compound & space group & system & functional & remark & result \\
\hline
(100) face of TiN with no adsorbed species & - & one impact of a neutral 5 eV Cl atom, incident along the normal, aimed at a point 0.1 Å from the highest Ti atom, on a line that passes 0.10 Å from Ti 0.2 Å below the top and 0.10 Å from N 2.2 Å below the top, slab at 0 K & r2SCAN molecular dynamics & one trajectory, not a mean & maximum depth d_max of Cl below the topmost host atom (negative above it) -1.52 Å; closest-approach distance r_min of the projectile to any nitrogen atom 2.66 Å; closest-approach distance r_min of the projectile to any titanium atom 1.65 Å \\
SiH2Cl on Si-terminated tetragonal WSi2(112) with 8.0 preadsorbed Cl atoms per nm² & - & supercell area of 1.24 nm² & rev-vdW-DF2 & the surface itself rearranges; the layer rearranges into a higher form than its reference, and a lower one may exist; the layer has a lower arrangement that the search missed; may include a further rebuilding of the surface & net Bader charge of the adsorbate 0.17 e; work-function difference between the surface with and without the adsorbate -0.23 eV; maximum harmonic vibrational wavenumber of the adsorbate 2180 cm^-1 \\
a-GaZnO (Ga:Zn = 5:1) & - & Ga atom (bonded to 4 O; 3.18 Å from the defect) at interstitial H (charge +1; as a hydroxyl; nearest metals Ga at 2.4 Å, Zn at 2.5 Å, Ga at 3.0 Å, Ga at 3.1 Å and Ga at 3.2 Å) & LAK on r2SCAN geometries & such values missed their lab check; a learned potential made the glass & ⁷¹Ga quadrupole coupling C_Q (eQV_zz/h) 22.4 MHz \\
adsorbed Si2Cl6 on Si-terminated NbSi2(10-12) carrying 13.7 pre-adsorbed F per nm² & - & supercell area of 1.53 nm² & optB88-vdW//rev-vdW-DF2 & the same calculation in rev-vdW-DF2 missed its lab check on clean surfaces; the surface itself rearranges; may include a further rebuilding of the surface & E_ads (negative if bound) -0.77 eV; ΔE_ads relative to the clean surface (positive = weaker adsorption) -0.10 eV \\
Ti2AlN & P6_3/mmc, #194 & C_i, energetically preferred kick-out site, C on the N site with the N atom pushed off-lattice, C coordinated by 6 Ti & r2SCAN & - & shortest carbon-titanium distance 2.08 Å; off-center displacement of C from the vacancy at the nearest ideal N site 0.04 Å \\
amorphous In-Ga-Zn oxide (In:Ga:Zn = 2:1:1) & - & H atom (neighbours In at 1.77 Å (which has 5 O); nearest O at 2.78 and 2.90 Å) at interstitial H (charge -1; as H on metal; nearest metals In at 1.8 Å, In at 2.7 Å, Zn at 2.8 Å, Zn at 2.9 Å and Zn at 3.5 Å) & r2SCAN & such values missed their lab check, which had only other elements; a learned potential made the glass; usually not the lowest form at this charge & ²H QCC (C_Q) 0.057 MHz; EFG asymmetry parameter η 0.01 \\
the reaction CH3CHCH* → CH3CCH* + H* on Al-terminated NiAl(100) & - & - & harmonic transition-state theory on rev-vdW-DF2 & this method missed its lab check on barriers & decadic logarithm of the forward rate coefficient in s⁻¹ at 200 °C 10.1; decadic logarithm of the forward rate coefficient in s⁻¹ at 300 °C 10.7; decadic logarithm of the forward rate coefficient in s⁻¹ at 400 °C 11.1; log10 k_b (s⁻¹ per site, unit coverages) at 300 °C 6.4 \\
H-free a-SiO_xC_y with 9 at.% C (cell composition Si42C10O64) & - & reaction Si-C + H2S → Si-SH + H-C of one molecule with one Si-C bond, one representative site: d(Si–C) = 1.88 Å, attacked Si neighbors 2 O + 2 C, leaving C neighbors 4 Si, ∠Si–C–Si = 87°, 109°, 139° from this bond & PBE0-D3(BJ) on r2SCAN+rVV10 geometries & barely checked against measurements; the glass is a bond-switching model; probably about 0.2 eV too low, to judge by coupled cluster on molecules & transition-state energy relative to the gas-phase molecule and pristine glass 1.90 eV; activation energy relative to the molecule's lowest-energy state next to the bond 2.40 eV \\
low-density amorphous InGaZnO4 (5.53 g/cm³) & - & In atom (neighbours O at 2.06, 2.19, 2.24 and 2.32 Å; H at 1.73 Å; nearest metal Zn at 2.94 Å; 1.73 Å from the defect) at an O vacancy with one H 4.3 Å away (charge +1; as H on metal; the missing O was bonded to 3 Ga and 1 Zn; the metals nearest to the vacant site are Ga at 2.1 Å, Zn at 2.2 Å, Ga at 2.4 Å, Ga at 2.5 Å and Ga at 3.1 Å) & HSE06 ΔSCF on r2SCAN geometries & not checked against measurements; a learned potential made the glass; the structure isn't a minimum in HSE06; without the cell's charged background, about 0.2 eV higher per unit of positive charge & In 3d chemical shift in binding energy, referenced to the average of all In sites in the defect-free film 0.19 eV \\
a shorted capacitor of polar (Pca21) Hf0.5Zr0.5O2 (111) between Ir(111) electrodes & - & 6 cation planes thick, ordered alloy, fcc Ir strained to fit the film, abrupt single-domain model, polarization counted from cubic fluorite, with 1/2 O removed and 1/2 F added for each outermost cation at its top interface, polarized toward the top interface & r2SCAN+rVV10 & the same calculation in HSE06 missed its lab check & n-type Schottky barrier with polarisation pointing away from the interface 2.08 eV; electron Schottky barrier height with polarization pointing toward the interface 2.06 eV; hole Schottky barrier height with polarization pointing away from the interface 2.48 eV; hole injection barrier at the electrode to which the polarization points 2.50 eV \\
Si₂Ge≡Ge• centre near the SiO2/relaxed Si0.5Ge0.5(001) interface & - & 0.9 Å into the Si0.5Ge0.5 from interface 1, total charge 0, reaction: Ge-H + HF → Ge-F + H2 & r2SCAN + harmonic transition-state theory & one path at one site in one model; only H's modes are counted; no tunnelling; not checked against measurements & k_H/k_D for the forward reaction at 125 °C 4.0; k_H/k_D for the forward reaction at 400 °C 2.5; reverse H/D kinetic isotope effect at 125 °C 2.7; reverse H/D kinetic isotope effect at 400 °C 2.2 \\
fully hydrogen-passivated diamond(111) surface, one H on every top C & - & N atom (in C6H18HfN3; bonded to 2 C and Hf; one of 3 alike) of the adsorbed product of the step C-H* + Hf(NMe2)4 → C-Hf(NMe2)3* + HNMe2, adsorbed at a surface density of 1.14 × 10¹⁴ per cm² & r2SCAN ΔSCF on r2SCAN+rVV10 geometries & its lab check passed, but had no case like this; the product may have lower forms & N 1s BE (vs. E_vac of the adsorbate-free surface, one-point calibration to experiment) 402.51 eV \\
gaseous ZrH2 & - & name: zirconium dihydride & binary-encounter-Bethe (BEB) theory on G0W0 levels//ωB97X-D3(BJ) & not checked against measurements & σ_ion (total, electron impact, 8 eV) 0.272 Å²; σ_ion (total, electron impact, 10 eV) 0.945 Å²; σ_ion (total, electron impact, 12 eV) 2.08 Å²; σ_ion (total, electron impact, 15 eV) 3.65 Å²; σ_ion (total, electron impact, 20 eV) 5.42 Å²; σ_ion (total, electron impact, 30 eV) 7.03 Å² \\
adsorbed N2O on Ru(0001) (cyclopentadienyl precoverage 1.9 nm⁻²) & - & supercell area of 1.59 nm² & rev-vdW-DF2 & - & shortest N-Ru distance (adsorbate N, surface Ru) 1.99 Å; shortest O-Ru distance (adsorbate O, surface Ru) 2.10 Å; N–N bond distance in the adsorbate 1.37 Å; N–O bond length in the adsorbate 1.40 Å \\
amorphous In-Ga oxide (In:Ga = 1:1) & - & H that isn't a hydroxyl's at an O vacancy holding one H (charge 0; with one electron trapped on metals) & r2SCAN & not checked against measurements; a learned potential made the glass; such forms are almost never the stable ones; some sites may ionize in a larger cell; some sites have a separate and much higher structure than the next lower charge's & average isotropic ¹H HFCC for 12 sites 41 MHz; minimum isotropic ¹H hyperfine coupling constant over 12 sites 8.0 MHz; highest isotropic hyperfine constant a_iso of ¹H across 12 sites 138 MHz; variability (1 SD) of the Fermi contact term of the ¹H hyperfine interaction across 12 sites 45 MHz; ¹H Fermi-contact hyperfine coupling, mean of the 3 sites with 2 bonded In 50 MHz; ¹H A_iso, averaged over the 5 sites where it is bonded to 1 In and 1 Ga 18 MHz \\
zinc-blende Ge0.5Si0.5 & - & Pd_Ge, dopant-favourable growth limit, (Δμ_Pd, Δμ_Ge) = (-1.02, 0) eV with respect to the elements & r2SCAN with HSE06 band edges & the defect may not keep this charge in a larger cell; not checked against measurements & E_f(q = +2, E_F = E_VBM) 2.21 eV \\